Computed values

LiCdAlTe3 [Cm] by HSE -> V/N 32 A^3/atom
Ti2CoIrGe2 [Pmc21] by GGA-PBEsol -> V/N 14 A^3/atom
ordered PbSnS₀.₅Te₁.₅ [No. 99] by PET-OMat-S (machine-learned potential) -> V/N 33 A^3/atom
Sr2Cd3GaSn4 [P-4m2] by PET-MAD-S 1.6 (machine-learned potential) -> V/N 28 A^3/atom